According to scalar-relativistic ωB97M-V, the nitrogen–rubidium neutral-atom pair in isolation (lowest state found, E(AB) − E(A) − E(B)) (remark: not checked against measurements) has an interaction energy (1 Å apart) of 43.06 eV, an interaction energy (1.1 Å apart) of 25.67 eV, an interaction energy (1.2 Å apart) of 15.50 eV, an interaction energy (1.3 Å apart) of 9.545 eV, an interaction energy (1.4 Å apart) of 6.019 eV and an interaction energy (1.5 Å apart) of 3.878 eV.
According to scalar-relativistic ωB97M-V, the boron–krypton neutral-atom pair in isolation (lowest state found, E(AB) − E(A) − E(B)) (remark: not checked against measurements) has an interaction energy (0.125 Å apart) of 8573.3 eV, an interaction energy (0.15 Å apart) of 6186.5 eV, an interaction energy (0.2 Å apart) of 3552.8 eV, an interaction energy (0.25 Å apart) of 2268.9 eV, an interaction energy (0.3 Å apart) of 1562.7 eV and an interaction energy (0.35 Å apart) of 1105.9 eV.
According to scalar-relativistic CCSD(T), an isolated pair of neutral K and Sc atoms (lowest electronic state found, relative to the separate atoms) (remark: not checked against measurements) has an interaction energy (0.5 Å apart) of 879.1 eV, an interaction energy (0.7 Å apart) of 334.0 eV, an interaction energy (0.8 Å apart) of 206.8 eV, an interaction energy (0.9 Å apart) of 131.4 eV, an interaction energy (1 Å apart) of 89.85 eV and an interaction energy (1.1 Å apart) of 63.87 eV.
At the scalar-relativistic r2SCAN level, the bromine–tungsten neutral-atom pair in isolation (lowest state found, E(AB) − E(A) − E(B)) (remark: not checked against measurements) shows an interaction energy (0.8 Å apart) of 530.2 eV, an interaction energy (0.9 Å apart) of 328.0 eV and an interaction energy (1 Å apart) of 207.3 eV.
At the scalar-relativistic LDA level, the selenium–lanthanum neutral-atom pair in isolation (lowest state found, E(AB) − E(A) − E(B)) (remark: not checked against measurements) shows an interaction energy (0.3 Å apart) of 11074.5 eV, an interaction energy (0.35 Å apart) of 7518.5 eV, an interaction energy (0.4 Å apart) of 5151.1 eV, an interaction energy (0.45 Å apart) of 3633.0 eV, an interaction energy (0.5 Å apart) of 2655.2 eV and an interaction energy (0.6 Å apart) of 1520.2 eV.
At the scalar-relativistic PBE0 level, the neon–scandium neutral-atom pair in isolation (lowest state found, E(AB) − E(A) − E(B)) (remark: not checked against measurements) shows an interaction energy (0.4 Å apart) of 965.4 eV, an interaction energy (0.45 Å apart) of 710.9 eV, an interaction energy (0.5 Å apart) of 518.3 eV, an interaction energy (0.6 Å apart) of 284.0 eV, an interaction energy (0.7 Å apart) of 166.5 eV and an interaction energy (0.8 Å apart) of 104.7 eV.
At the scalar-relativistic CCSD(T) level, an isolated pair of neutral Zr and Re atoms (lowest electronic state found, relative to the separate atoms) (remark: not checked against measurements; lacks spin-orbit coupling, which matters here; less sure, as one determinant describes the pair poorly) shows an interaction energy (2 Å apart) of -2.765 eV.
At the scalar-relativistic Hartree-Fock level, the scandium–selenium neutral-atom pair in isolation (lowest state found, E(AB) − E(A) − E(B)) (remark: not checked against measurements) shows an interaction energy (0.25 Å apart) of 7789.2 eV, an interaction energy (0.3 Å apart) of 5071.9 eV, an interaction energy (0.35 Å apart) of 3500.0 eV, an interaction energy (0.4 Å apart) of 2510.2 eV, an interaction energy (0.45 Å apart) of 1765.4 eV and an interaction energy (0.5 Å apart) of 1266.4 eV.